Calculated properties

Crystal	Case	Functional	Remark	Binding energy (positive if bound) relative to interstitial H 5.5 Å into the amorphous InGa3Zn2O8 (Fermi level at the VBM of amorphous InGa3Zn2O8) [eV]	Binding energy (positive if bound) relative to interstitial H 5.5 Å into the amorphous InGa3Zn2O8 (Fermi level at mid-gap of amorphous InGa3Zn2O8) [eV]
nitrogen substituting for oxygen together with added hydrogen near the amorphous Al<sub>2</sub>O<sub>3</sub>/amorphous InGa<sub>3</sub>Zn<sub>2</sub>O<sub>8</sub> interface	6.3 angstroms inside the InGa<sub>3</sub>Zn<sub>2</sub>O<sub>8</sub> (amorphous) from interface 1	r²SCAN	one site in one model; includes a wider rearrangement of the stack; an unsure charge correction; the passivant doesn't stay bonded at the defect; not checked against measurements	-0.33	-0.10